## pristine RuAl (110) facet, C atom (bonded to H and 2 C; one of 4 alike) of intact adsorbed MgCp2, coverage 1.00 per nm²
r2SCAN ΔSCF on r2SCAN+rVV10 geometries results
remark: its lab check passed, but had no case like this; partly dissociated, with a bond stretched by over 18%; at best metastable, as a reacted form is lower
C 1s XPS peak position on a Fermi-referenced binding-energy scale calibrated with one measured line: 283.89 eV

## amorphous SiO2 with a surface Si-CH3 density of 4.1 nm⁻², C atom (in a molecule with no bond to the surface; bonded to 3 H and N; one of 8 alike) of intact adsorbed Zr(NMe2)4, coverage 0.69 per nm²
PBEsol ΔSCF on r2SCAN+rVV10 geometries results
remark: its lab check passed, but had no case like this; one small patch, and a learned potential made the glass
C 1s core-level binding energy (CLBE, from the surface's pre-adsorption vacuum level, aligned to one measured peak): 290.12 eV

## Ru(0001), with a quarter layer of O in hcp hollows (2×2), C atom (bonded to 4 C) of intact adsorbed tBuCOOH, coverage 0.99 per nm²
RPBE ΔSCF on r2SCAN+rVV10 geometries results
remark: its lab check passed, but had no case like this; the hole is probably overscreened in this small cell
C 1s XPS peak position on a Fermi-referenced binding-energy scale calibrated with one measured line: 285.66 eV

## clean NiSi(010) slab (Miller indices referred to the Pnma cell with b shortest), C atom (in C8H13Pt; bonded to 3 C and Pt) of reacted Pt(MeCp)Me3 (split into C8H13Pt (on Si) and CH3 (on Si)), coverage 0.89 per nm²
RPBE ΔSCF on r2SCAN+rVV10 geometries results
remark: its lab check passed, but had no case like this; the thin slab distorts; the surface is metastable, as it has a lower form; other products may be lower; a charge-transfer final state, so the main line may lie higher
C 1s XPS peak position on a Fermi-referenced binding-energy scale calibrated with one measured line: 285.07 eV